Computed values

At the LAK ΔSCF on r2SCAN geometries level, an O atom (neighbours Ga at 1.83 Å (which has 5 O), Zn at 1.86 Å (4 O), Zn at 2.01 Å (4 O); 2.68 Å from the defect) at an O vacancy holding one H (charge -1; as H on metal; the missing O was bonded to 4 Zn; nearest metals Zn at 1.7 Å, Zn at 2.0 Å, Zn at 2.3 Å, Zn at 2.7 Å and Zn at 3.3 Å) in amorphous ternary oxide containing gallium and zinc in a mole ratio of 1 to 2 (remark: not checked against measurements; a learned potential made the glass; it may ionize in a larger cell; metals trap two of the electrons, and in HSE06 such forms are almost never as stable as charge +1; includes a lasting rearrangement of the glass; without the cell's charged background, about 0.2 eV higher per unit of positive charge) shows a core-level O 1s binding-energy shift (relative to its element's mean in the defect-free film) of -0.26 eV.
According to HSE06 ΔSCF, an O atom (bonded to 2 Si at 1.62 to 1.66 Å with an angle of 155°; 2.9 Å from the defect's centre; 0.4 Å into the amorphous SiO2 from the interface) at a Si dangling bond (backed by two O and one Si) with added NH2 (charge 0; 1.7 Å into the amorphous SiO2 from the interface) in a stack of SiO2/Si(110) stack (remark: atoms' shifts narrowly missed their lab check; one small model of the interface) has a core-level O 1s binding-energy shift (relative to the same atom without the defect) of 0.13 eV.
According to PBEsol ΔSCF on r2SCAN+rVV10 geometries, an O atom (in C4H10AlO2; bonded to C and Al; one of 2 alike) of the adsorbed product of the step O-AlMe(OiPr)* + H2O2 → O-Al(OMe)(OiPr)* + H2O (earlier: AlMe2(OiPr) monomer binds at O-H and loses Me as CH4) on surface-hydroxylated (0001) α-Al2O3 (areal density of bridging OH = 15.3 nm⁻²) (coverage 0.73 × 10¹⁴ cm⁻²) (remark: not checked against measurements; the product may have lower forms) has a core-level O 1s binding-energy shift (relative to O bonded to C and Al in gaseous AlMe2(OiPr)) of -1.79 eV.
According to PBEsol ΔSCF on HSE06 geometries, an O atom (bonded to 2 Si at 1.60 to 1.70 Å with an angle of 155°; 3.1 Å from the defect's centre; 1.0 Å into the amorphous SiO2 from the interface at the Si face (0001) of 4H-SiC) at an O vacancy with added F (charge -1; 0.8 Å into the amorphous SiO2 from the interface at the Si face (0001) of 4H-SiC) in a stack of SiO2 on polar 4H-SiC surfaces (remark: atoms' shifts narrowly missed their lab check; one small model of the interface; the passivant doesn't stay bonded at the defect) has a core-level O 1s binding-energy shift (relative to the mean line inside the amorphous SiO2 without the defect) of -1.65 eV, an initial-state part of the O 1s shift (relative to the mean line inside the amorphous SiO2 without the defect) of -0.96 eV and a final-state (screening) part of the O 1s shift (relative to the mean line inside the amorphous SiO2 without the defect) of -0.69 eV.
According to LAK ΔSCF on r2SCAN geometries, an O atom (neighbours Ga at 1.87 Å (which has 4 O), In at 2.13 Å (4 O), In at 2.28 Å (6 O), In at 2.40 Å (6 O); H at 2.15 Å; 2.15 Å from the defect) at an O vacancy with one H 2.2 Å away (charge -1; as H on metal; the missing O was bonded to 2 In and 2 Ga; the metals nearest to the vacant site are In at 1.5 Å, Zn at 1.7 Å, In at 2.3 Å, Ga at 2.8 Å and Ga at 3.7 Å) in amorphous mixed oxide of indium, gallium and zinc in the atomic proportions 4:2:3 (remark: not checked against measurements; a learned potential made the glass; metals trap two of the electrons, and in HSE06 such forms are almost never as stable as charge +1; without the cell's charged background, about 0.2 eV higher per unit of positive charge) has a core-level O 1s binding-energy shift (relative to its element's mean in the defect-free film) of -0.22 eV.
According to LAK ΔSCF on r2SCAN geometries, an O atom (neighbours Ga at 1.83 Å (which has 4 O), Zn at 1.89 Å (3 O), Zn at 2.06 Å (4 O); 3.32 Å from the defect) at an O vacancy (charge 0; the missing O was bonded to 2 Ga and 1 Zn; nearest metals Ga at 1.2 Å, Ga at 1.5 Å, Zn at 2.7 Å, Ga at 3.5 Å and Zn at 3.6 Å) in amorphous ternary oxide containing gallium and zinc in a mole ratio of 2 to 1 (remark: not checked against measurements; a learned potential made the glass; includes a lasting rearrangement of the glass) has a core-level O 1s binding-energy shift (relative to its element's mean in the defect-free film) of -0.51 eV.
At the HSE06 ΔSCF on r2SCAN geometries level, Mg at the Hf position neighboring Mg at the Hf position in monoclinic HfO2 [P2_1/c] (charge -2, atom: O with 1 O at 1.49 Å, 1 Mg at 2.04 Å and 1 Hf at 2.20 Å, 2.0 Å from the defect) (remark: such values missed their lab check) shows a core-level O 1s binding-energy shift (relative to the same site in the perfect crystal) of 1.90 eV and a core-level O 1s binding-energy shift (relative to the mean over O's sites in the perfect crystal) of 1.64 eV.
According to LAK ΔSCF on r2SCAN geometries, an O atom (neighbours Ga at 1.84 Å (which has 4 O), Ga at 1.89 Å (4 O), Zn at 1.96 Å (4 O)) in amorphous mixed oxide of indium, gallium and zinc in the atomic proportions 1:4:1 (defect-free quenched configuration #7) (remark: not checked against measurements; a learned potential made the glass) has a core-level O 1s binding-energy shift (relative to its element's mean in the defect-free film) of 0.16 eV.
According to PBEsol ΔSCF on r2SCAN+rVV10 geometries, a surface O atom (bonded to H and 3 La; 0.5 Å above the adsorbate-free surface's top heavy atom) beside reacted H2S (split into SH (on La) and H (on O)) on clean hexagonal La2O3(0001) (coverage 0.83 × 10¹⁴ cm⁻²) (remark: its lab check passed, but had no case like this; the substrate's O line converged slowly; other products may be lower; a little less sure, as it converged slowly) has a core-level O 1s binding-energy shift (relative to the substrate's own line) of 2.64 eV.
According to r2SCAN ΔSCF, an O atom (neighbours Ga at 1.84 Å (which has 4 O), Ga at 1.88 Å (4 O), Ga at 1.97 Å (3 O); 3.52 Å from the defect) at an O vacancy (charge 0; the missing O was bonded to 1 Ga and 3 Zn; nearest metals Ga at 1.6 Å, Zn at 1.7 Å, Zn at 2.6 Å, Zn at 2.8 Å and Ga at 3.2 Å) in amorphous ternary oxide containing gallium and zinc in a mole ratio of 1 to 5 (remark: not checked against measurements; a learned potential made the glass) has a core-level O 1s binding-energy shift (relative to its element's mean in the defect-free film) of 0.18 eV.
At the LAK ΔSCF on r2SCAN geometries level, a hydroxyl's O at interstitial H (charge +1) in amorphous ternary oxide containing indium and gallium in a mole ratio of 1 to 2 (remark: a learned potential made the glass; without the cell's charged background, about 0.2 eV higher per unit of positive charge; some sites aren't minima in HSE06; some sites include a lasting rearrangement of the glass) shows a core-level O 1s binding-energy shift (relative to its element's mean in the defect-free film, mean over 32 sites) of 1.43 eV, a core-level O 1s binding-energy shift (relative to its element's mean in the defect-free film, lowest of 32 sites) of 0.72 eV, a core-level O 1s binding-energy shift (relative to its element's mean in the defect-free film, highest of 32 sites) of 2.51 eV, a core-level O 1s binding-energy shift (relative to its element's mean in the defect-free film, mean over the 7 sites where it's bonded to 2 Ga) of 1.71 eV, a core-level O 1s binding-energy shift (relative to its element's mean in the defect-free film, mean over the 7 sites where it's bonded to 2 In and 1 Ga) of 1.33 eV and a core-level O 1s binding-energy shift (relative to its element's mean in the defect-free film, mean over the 10 sites where it's bonded to 1 In and 1 Ga) of 1.43 eV.
At the r2SCAN ΔSCF level, a hydroxyl's O at interstitial H (charge -1; with two electrons trapped on metals) in amorphous In-Ga-Zn oxide (In:Ga:Zn = 5:1:3) (remark: a learned potential made the glass; without the cell's charged background, about 0.2 eV higher per unit of positive charge; most sites may ionize in a larger cell; some sites aren't minima in HSE06; most sites include a lasting rearrangement of the glass; most sites are probably less stable than at charge +1) shows a core-level O 1s binding-energy shift (relative to its element's mean in the defect-free film, mean over 26 sites) of 1.14 eV, a core-level O 1s binding-energy shift (relative to its element's mean in the defect-free film, lowest of 26 sites) of 0.29 eV, a core-level O 1s binding-energy shift (relative to its element's mean in the defect-free film, highest of 26 sites) of 2.03 eV, a core-level O 1s binding-energy shift (relative to its element's mean in the defect-free film, mean over the 10 sites where it's bonded to 2 In and 1 Zn) of 1.08 eV and a core-level O 1s binding-energy shift (relative to its element's mean in the defect-free film, mean over the 4 sites where it's bonded to 3 In) of 1.04 eV.
According to LAK ΔSCF on r2SCAN geometries, an O atom (neighbours Zn at 1.93 Å (which has 5 O), Ga at 1.94 Å (3 O), Zn at 2.10 Å (4 O), Zn at 2.10 Å (4 O); 3.27 Å from the defect) at an O vacancy (charge 0; the missing O was bonded to 2 Ga and 2 Zn; nearest metals Zn at 1.5 Å, Ga at 1.5 Å, Zn at 2.3 Å, Ga at 2.3 Å and Ga at 3.5 Å) in amorphous In-Ga-Zn oxide (In:Ga:Zn = 1:3:2) (remark: not checked against measurements; a learned potential made the glass) has a core-level O 1s binding-energy shift (relative to its element's mean in the defect-free film) of -0.42 eV.
At the PBEsol ΔSCF on HSE06 geometries level, an O atom (bonded to 3 Hf at 2.04 to 2.16 Å; 2.2 Å from the defect's centre; 4.5 Å into the amorphous HfO2 from the SiO2/HfO2 interface nearest the channel's lower face) at an O vacancy (charge 0; 4.5 Å into the amorphous HfO2 from the SiO2/HfO2 interface nearest the channel's upper face) in a stack of film of HfO2 on SiO2-covered Si(001) (remark: atoms' shifts narrowly missed their lab check; one small model of the interface; a final state kept from drawing electrons into an empty level; includes this model's interface dipole) shows a core-level O 1s binding-energy shift (relative to the mean line inside the amorphous SiO2 on the channel's upper face without the defect) of -1.83 eV, an initial-state part of the O 1s shift (relative to the mean line inside the amorphous SiO2 on the channel's upper face without the defect) of -0.34 eV and a final-state (screening) part of the O 1s shift (relative to the mean line inside the amorphous SiO2 on the channel's upper face without the defect) of -1.49 eV.
At the HSE06 ΔSCF on r2SCAN geometries level, an O atom (neighbours Ga at 1.86 Å (which has 5 O), Zn at 2.01 Å (4 O), In at 2.08 Å (5 O)) in amorphous In-Ga-Zn oxide (In:Ga:Zn = 2:1:2) (defect-free, quenched sample 5) (remark: not checked against measurements; a learned potential made the glass) shows a core-level O 1s binding-energy shift (relative to its element's mean in the defect-free film) of -0.17 eV.
According to HSE06 ΔSCF, an O atom (bonded to 2 Si at 1.70 to 1.71 Å and 1 Hf at 2.43 Å; 1.6 Å from the defect's centre; 0.5 Å into the amorphous SiO2 from the interface) at an O vacancy (charge +2; 0.6 Å into the amorphous SiO2 from the interface) in a stack of (001)-oriented monoclinic HfO2 on amorphous SiO2 (remark: atoms' shifts narrowly missed their lab check; one small model of the interface; atoms move off their sites) has a core-level O 1s binding-energy shift (relative to the same atom without the defect) of 2.75 eV.
At the PBEsol ΔSCF on r2SCAN+rVV10 geometries level, an O atom (in a molecule with no bond to the surface; bonded to C and Si; accepting an H bond from O; one of 2 alike) of intact adsorbed Si(nPr)(OMe)3 on amorphous SiO2 with 4.1 OH per nm² (coverage 0.69 per nm²) (remark: not checked against measurements; one small patch, and a learned potential made the glass; the surface is metastable, as it has a lower form) shows a core-level O 1s binding-energy shift (relative to O bonded to C and Si in gaseous Si(nPr)(OMe)3) of 0.27 eV.
At the r2SCAN ΔSCF level, La at the Zr position neighboring Cl at the O position in monoclinic ZrO2 [P2_1/c] (charge +2, on the O site with 3 Zr at 2.05 to 2.16 Å, atom: O with 1 Cl at 1.81 Å, 2 Zr at 2.20 to 2.27 Å and 1 La at 2.43 Å, 1.8 Å from the defect) (remark: such values missed their lab check) shows a core-level O 1s binding-energy shift (relative to the same site in the perfect crystal) of 1.67 eV, a core-level O 1s binding-energy shift (relative to the mean over O's sites in the perfect crystal) of 1.45 eV, an initial-state part of the O 1s shift (relative to the same site in the perfect crystal) of 2.20 eV and a final-state (screening) part of the O 1s shift (relative to the same site in the perfect crystal) of -0.53 eV.
At the LAK ΔSCF on r2SCAN geometries level, an O atom (neighbours Ga at 1.91 Å (which has 6 O), Ga at 1.98 Å (5 O), In at 2.05 Å (5 O), In at 2.55 Å (6 O); 2.38 Å from the defect) at an O vacancy holding one H (charge -1; as H on metal; the missing O was bonded to 2 In and 1 Ga; nearest metals Ga at 1.9 Å, In at 2.1 Å, In at 2.3 Å, In at 3.2 Å and Ga at 3.3 Å) in amorphous In-Ga oxide (In:Ga = 2:1) (remark: not checked against measurements; a learned potential made the glass; metals trap two of the electrons, and in HSE06 such forms are almost never as stable as charge +1; without the cell's charged background, about 0.2 eV higher per unit of positive charge) shows a core-level O 1s binding-energy shift (relative to its element's mean in the defect-free film) of -0.14 eV.
At the PBEsol ΔSCF on HSE06 geometries level, an O atom (bonded to 2 Si at 1.61 to 1.62 Å with an angle of 152°; 3.0 Å from the defect's centre; 2.4 Å into the amorphous SiO2 from the Si0.75Ge0.25/SiO2 interface at the channel's upper face) at a Si dangling bond (backed by one Ge, one O and one Si) with added S (charge -1; 0.2 Å into the Si0.75Ge0.25 from the Si0.75Ge0.25/SiO2 interface at the channel's upper face) in a stack of HfO2/SiO2 on Si0.75Ge0.25(001) pseudomorphically strained to Si (remark: atoms' shifts narrowly missed their lab check; one small model of the interface; the alloy is an ordered stand-in) shows a core-level O 1s binding-energy shift (relative to the same atom without the defect) of -0.39 eV, an initial-state part of the O 1s shift (relative to the same atom without the defect) of -0.32 eV and a final-state (screening) part of the O 1s shift (relative to the same atom without the defect) of -0.07 eV.
At the RPBE ΔSCF on r2SCAN+rVV10 geometries level, an O atom (bonded to C; one of 2 alike) of intact adsorbed RuCpEt(CO)2 on bare Cu(111) surface (coverage 1.14 × 10¹⁴ cm⁻²) (remark: not checked against measurements) shows a core-level O 1s binding-energy shift (relative to O bonded to C in gaseous RuCpEt(CO)2, after adding the adsorbate-free surface's work function) of -2.36 eV.
According to PBEsol ΔSCF on HSE06 geometries, an O atom (bonded to 1 H at 0.97 Å, 1 Al at 1.96 Å and 2 In at 2.19 to 2.46 Å; bonded to the added H; 0.5 Å into the amorphous Al2O3 from the interface) at interstitial H (charge +1; 1.2 Å into the amorphous Al2O3 from the interface) in a stack of amorphous Al2O3 on amorphous In3GaZn2O8 (remark: atoms' shifts narrowly missed their lab check; one small model of the interface; includes a wider rearrangement of the stack) has a core-level O 1s binding-energy shift (relative to the mean line inside the amorphous Al2O3 without the defect) of 0.97 eV, an initial-state part of the O 1s shift (relative to the mean line inside the amorphous Al2O3 without the defect) of 1.35 eV and a final-state (screening) part of the O 1s shift (relative to the mean line inside the amorphous Al2O3 without the defect) of -0.38 eV.
At the r2SCAN ΔSCF level, an O atom (neighbours Ga at 1.88 Å (which has 4 O), Zn at 1.95 Å (4 O), In at 2.24 Å (5 O); 3.81 Å from the defect) at an O vacancy holding one H (charge -1; as H on metal; the missing O was bonded to 4 In; nearest metals In at 1.9 Å, In at 2.1 Å, In at 2.4 Å, In at 2.9 Å and Ga at 3.5 Å) in amorphous mixed oxide of indium, gallium and zinc in the atomic proportions 3:2:1 (remark: not checked against measurements; a learned potential made the glass; it may ionize in a larger cell; metals trap two of the electrons, and in HSE06 such forms are almost never as stable as charge +1; without the cell's charged background, about 0.2 eV higher per unit of positive charge) shows a core-level O 1s binding-energy shift (relative to its element's mean in the defect-free film) of -0.63 eV.
At the r2SCAN ΔSCF level, an O atom (neighbours Ga at 1.82 Å (which has 4 O), Ga at 1.90 Å (3 O), Zn at 1.97 Å (4 O); 2.62 Å from the defect) at an O vacancy holding one H (charge +1; as H on metal; the missing O was bonded to 1 Ga and 2 Zn; nearest metals Zn at 1.8 Å, Ga at 1.8 Å, Ga at 2.8 Å, Zn at 2.9 Å and Zn at 3.4 Å) in amorphous mixed oxide of indium, gallium and zinc in the atomic proportions 1:3:6 (remark: not checked against measurements; a learned potential made the glass; without the cell's charged background, about 0.2 eV higher per unit of positive charge) shows a core-level O 1s binding-energy shift (relative to its element's mean in the defect-free film) of -0.07 eV.